{"formula": "AgF", "sg": "No. 194", "xc": "vdW-DF3-opt1", "remark": "without LO-TO splitting", "highest phonon wavenumber at q = 0 (without LO–TO splitting) [cm-1]": 329}